| Compound | Symmetry | Functional | Formation energy per atom [eV atom⁻¹] |
|---|---|---|---|
| Pd₇InP₂Te₂ | I4/mmm, tetragonal | r²SCAN | -0.47 |
| Sr₃Mg₂Bi₄ | C2/m, monoclinic | r2SCAN+rVV10 | -0.77 |
| ScCu₄Zn₈ | I4/mmm, tetragonal | r²SCAN | -0.20 |
| Mg3Zn5 | Cmmm | r²SCAN | -0.02 |